Calculated properties

| formula | space group | functional | remark | result |
|---|---|---|---|---|
| TiPdS2 | P-6m2, hexagonal | OFR2 | - | ΔHf -0.99 eV atom⁻¹ |
| V2ReCuAs2 | Imma, orthorhombic | optPBE-vdW | doubtful: the cell and its end members may not have kept one structure | ΔE_mix vs. P4/nmm VCuAs and P4/nmm VReAs -29.15 meV atom⁻¹ |